Zr_C in 4H-SiC (4H polytype, quasi-cubic (k) C site, charge +1, 1 unpaired electron, Zr relaxed off the site, no free-carrier scattering, 1e20 defects/cm³, averaged over directions) was studied in HSE06 (partly with r2SCAN force constants) + T-matrix and Boltzmann transport (remark: the same calculation in r2SCAN missed its lab check on dopants that give free carriers; the defect's scattering is probably a little low; leaves out scattering by the defect's spin or reorientation; from a small supercell, whose images affect the defect strongly), where its lattice thermal conductivity at 300 K (with only the defect's force-constant change) equals 217 W/(m K).